Simulation summary

- bare TiN(100), reaction ZrCp(NMe2)3 → Zr(C5H5)(NMe2)2* + NMe2* (ZrCp(NMe2)3 = (cyclopentadienyl)tris(dimethylamido)zirconium) at a full inhibitor layer of butanethiol (bound by BuSH → C4H9S* + ½ H2; 5.6 per nm²), less one molecule per cell,, 1.78 nm² cell: rev-vdW-DF2//r²SCAN+rVV10 (remark: not checked against measurements; from a constrained structure, not a true saddle; the inhibitors move aside, over an unknown barrier; the reference layer relaxed to a lower form) transition-state energy (relative to the separated reactants) 5.19 eV, shift of the transition-state energy by the inhibitor (inhibited less uninhibited surface, each at its best site) 6.32 eV
- amorphous Al₂O₃ with a surface F density of 7.2 nm⁻², reaction [C6H6N]H* + Ru(EtCp)2 → [C6H6N]Ru(EtCp)* + EtCpH (Ru(EtCp)2 = bis(ethylcyclopentadienyl)ruthenium) at a full inhibitor layer of aniline (bound by aniline → aniline*; 0.9 per nm²), 1.11 nm² periodic slab model: ωB97M-V//r²SCAN+rVV10 (remark: not checked against measurements; an unconfirmed saddle; one patch of a glass that a learned potential made; the slab has a lower form) transition-state energy (relative to the separated reactants) 1.25 eV, activation barrier (from the adsorbed state) 2.23 eV
- OH-terminated amorphous HfO₂ (6.7 OH nm⁻²), reaction O-[C3H9Si]* + ZrCp(NMe2)3 → O-Zr(C5H5)(NMe2)2* + [C3H9Si]NMe2 (ZrCp(NMe2)3 = (cyclopentadienyl)tris(dimethylamido)zirconium) at a full inhibitor layer of (dimethylamino)trimethylsilane (bound by SiMe3(NMe2) + H* → SiC3H9* + C2H7N; 2.5 per nm²), less one molecule per cell,, surface cell area 1.19 nm², p = 10 Pa: transition-state theory on r²SCAN+rVV10 (remark: not checked against measurements; from a constrained structure, not a true saddle; one patch of a glass that a learned potential made; with estimated vibrations) log10 of the prefactor of the reaction from the adsorbed state in s⁻¹ (250 °C) 9.1, log10 of the rate constant of the reaction from the adsorbed state in s⁻¹ (250 °C) -7.3
- amorphous MoO₃ with an OH density of 4.1 nm⁻², as a model of native Mo oxide, reaction Ru(tmm)(CO)3 → Ru(tmm)(CO)2* + CO (Ru(tmm)(CO)3 = tricarbonyl(trimethylenemethane)ruthenium) at a full inhibitor layer of butylphosphonic acid (bound by BuPO3H2 + OH* → PC4H10O3* + H2O; 3.4 per nm²), 1.46 nm² periodic slab model: rev-vdW-DF2//r²SCAN+rVV10 (remark: not checked against measurements; from a constrained structure, not a true saddle; one patch of a glass that a learned potential made) transition-state energy (relative to the separated reactants) 1.90 eV, activation barrier (from the adsorbed state) 2.39 eV, shift of the transition-state energy by the inhibitor (inhibited less uninhibited surface, each at its best site) 1.04 eV